| formula | space group | functional | λ_dip (reflectance) [nm] | reflectivity at the dip [%] |
|---|---|---|---|---|
| Ge2 Mo1 Pt2 Si1 | Pmc2_1, No. 26 | r²SCAN | 550 | 45 |
| Al2 La3 Zn9 | Immm, No. 71 | r²SCAN | 690 | 60 |
| Ga4 La1 Ni6 | P-6m2, No. 187 | r²SCAN | 390 | 42 |
| SrCuOSe | P63mc | r²SCAN | 520 | 5 |
| B2 Ir3 Tb1 | P6/mmm, No. 191 | r²SCAN | 700 | 52 |
| Ca2 Pd1 Si3 | P6/mmm, No. 191 | r²SCAN | 700 | 33 |
| Ag1 Cu1 Ga4 | P4/mmm, No. 123 | r²SCAN | 700 | 69 |
| As1 Ba2 Pd2 Sb1 | P-6m2, No. 187 | r2SCAN+rVV10 | 400 | 19 |
| Al1 Mn3 Ni4 | I4/mmm, No. 139 | r²SCAN | 420 | 39 |
| Cu2 In1 Pd1 | F-43m, No. 216 | r²SCAN | 390 | 26 |
| Au1 Ge1 Te1 | P2_1/c, No. 14 | r2SCAN+rVV10 | 670 | 51 |
| Mo1 Pd2 Ti3 | Cmmm, No. 65 | r²SCAN | 630 | 56 |